Calculated properties

We ran HSEsol on Bi2Cu4Te3Se2 in R-3m, #166 and found that its formation energy is -0.22 eV/atom.

We ran r2SCAN+DMFT at 600 K, paramagnetic on Ba2MoTcO6 in I4/mmm, #139 (double counting: following, bands: r2scan, kelvin: 600) and found that its paramagnet's gap by DMFT is 0.0 eV, its lasting local moment by DMFT is 1.93 μB and its instantaneous local moment by DMFT is 2.42 μB.